{"compound": "*SiH2N(CH3)2 → *N(CH3)2 + *SiH2 on the Si-terminated (110) facet of Mo3Si", "method": "optB88-vdW//rev-vdW-DF2", "remark": "the same calculation in rev-vdW-DF2 missed its lab check; further bonds break past the saddle", "reaction barrier measured from the adsorbed reactant [eV]": 0.87}
{"compound": "dissociation of adsorbed HCN into adsorbed CN and H on Si/Ti-terminated C54 TiSi2(131) (a < b < c setting)", "method": "optB88-vdW//rev-vdW-DF2", "remark": "the same calculation in rev-vdW-DF2 missed its lab check; the surface itself rearranges", "reaction barrier measured from the adsorbed reactant [eV]": 0.83}
{"compound": "the reaction NH2* → NH* + H* on Ru(0001) precovered with 9.8 NH per nm²", "system": "1.02 nm² cell", "method": "r²SCAN+rVV10//rev-vdW-DF2", "remark": "the same calculation in rev-vdW-DF2 missed its lab check on clean surfaces' barriers; the layer rearranges into a higher form than its reference, and a lower one may exist; the barrier may be too high, as the path starts above the reactants' lowest state", "reaction barrier measured from the adsorbed reactant [eV]": 1.15}
{"compound": "H-transfer step from adsorbed CH3CH(CH3)OH to the Ir(111) surface, CH3CH(CH3)OH* → CH3CH(CH3)O* + H*", "method": "rev-vdW-DF2", "remark": "this method missed its lab check", "reaction barrier measured from the adsorbed reactant [eV]": 0.71, "saddle-point energy with respect to the gaseous reactant [eV]": -0.16}
{"compound": "the reaction Mo((CH3)3CN)(N(CH3)2)* → Mo((CH3)3CN)* + N(CH3)2* on Si-terminated tetragonal MoSi2(112)", "method": "r²SCAN+rVV10//rev-vdW-DF2", "remark": "the same calculation in rev-vdW-DF2 missed its lab check; only an estimate, as no saddle converged", "reaction barrier measured from the adsorbed reactant [eV]": 0.92}
{"compound": "I-transfer step from adsorbed SiI2 to the Mo(111) surface, SiI2* → SiI* + I*", "method": "r²SCAN+rVV10//rev-vdW-DF2", "remark": "the same calculation in rev-vdW-DF2 missed its lab check; the path may rise further; only an estimate, as no saddle converged; a reactant or product has no intact minimum; further bonds break past the saddle", "reaction barrier measured from the adsorbed reactant [eV]": 0.00, "saddle-point energy with respect to the gaseous reactant [eV]": -4.55}
{"compound": "Ti(NH)* dissociation to TiN* + H* on TiN(100) (N/Ti termination)", "method": "RPBE//rev-vdW-DF2", "remark": "the barrier may be too low, as DFT didn't follow the whole path", "reaction barrier measured from the adsorbed reactant [eV]": 0.77}
{"compound": "reaction AlH(Me-amd)* → Al(Me-amd)* + H* on Al/Co-terminated CoAl(110)", "system": "Me-amd: N,N'-dimethylacetamidinate", "method": "r²SCAN+rVV10//rev-vdW-DF2", "remark": "the same calculation in rev-vdW-DF2 missed its lab check; the slab's lower magnetic state isn't used", "reaction barrier measured from the adsorbed reactant [eV]": 0.07}
{"compound": "the reaction Al(acac)* → Al* + acac* on Al-terminated θ-CuAl2(001) precovered with 10.9 O per nm²", "system": "1.46 nm² cell, acac: acetylacetonate", "method": "rev-vdW-DF2", "remark": "this method missed its lab check on clean surfaces' barriers; the surface itself rearranges; the layer rearranges into a lower form than its reference; the layer has a lower arrangement that the search missed; the saddle has no imaginary mode on a rigid slab; counts from the reactant's rearranged layer; the top may be too high, as its layer is in a higher form than the reactant's; may include a further rebuilding of the surface; the barrier may be too low, as DFT didn't follow the whole path", "reaction barrier measured from the adsorbed reactant [eV]": 2.15}
{"compound": "H-transfer step from adsorbed CH3CH2OH to the Ni(111) surface, CH3CH2OH* → CH3CHOH* + H*", "method": "RPBE//rev-vdW-DF2", "reaction barrier measured from the adsorbed reactant [eV]": 0.88, "saddle-point energy with respect to the gaseous reactant [eV]": 0.95}
{"compound": "splitting of chemisorbed AlClI2 into adsorbed AlI2 and a chlorine adatom on Al-terminated Al3Ti(110)", "method": "r²SCAN+rVV10//rev-vdW-DF2", "remark": "the same calculation in rev-vdW-DF2 missed its lab check", "reaction barrier measured from the adsorbed reactant [eV]": 0.20, "saddle-point energy with respect to the gaseous reactant [eV]": -2.18}
{"compound": "surface reaction HN(CH3)2* → N(CH3)2* + H* on the Si-terminated IrSi(011) surface (axes b < a < c)", "method": "r²SCAN+rVV10//rev-vdW-DF2", "remark": "the same calculation in rev-vdW-DF2 missed its lab check", "reaction barrier measured from the adsorbed reactant [eV]": 0.82, "saddle-point energy with respect to the gaseous reactant [eV]": -1.16}
{"compound": "conversion of SiH* to H* + Si* on a δ-Ni2Si(100) slab terminated by its Ni layer (bulk axes b < a < c)", "method": "RPBE//rev-vdW-DF2", "reaction barrier measured from the adsorbed reactant [eV]": 0.37}
{"compound": "the reaction cyclo[C(CH3)(SiH3)CHCHCHCH]* → cyclo[C(CH3)(SiH2)CHCHCHCH]* + H* on Sc/Si-terminated ScSi(010) (axes c < a < b)", "method": "optB88-vdW//rev-vdW-DF2", "remark": "the same calculation in rev-vdW-DF2 missed its lab check; the program warned about an electronic state; it probably has a faster way to split", "reaction barrier measured from the adsorbed reactant [eV]": 0.29, "saddle-point energy with respect to the gaseous reactant [eV]": -1.89}
{"compound": "reaction AlH3(N(CH3)3)* → AlH2(N(CH3)3)* + H* on Al/Sc-terminated Al3Sc(111) precovered with 16.4 Al per nm²", "system": "lateral cell area: 1.16 nm²", "method": "rev-vdW-DF2", "remark": "this method missed its lab check on clean surfaces' barriers; the surface itself rearranges; the barrier may be too high, as the path starts above the reactants' lowest state", "reaction barrier measured from the adsorbed reactant [eV]": 0.51}
{"compound": "the reaction Ru(acac)2(CO)* → Ru(acac)2* + CO* on Ru/Si-terminated CsCl-type RuSi(110)", "system": "acac: acetylacetonate", "method": "RPBE//rev-vdW-DF2", "reaction barrier measured from the adsorbed reactant [eV]": 1.22}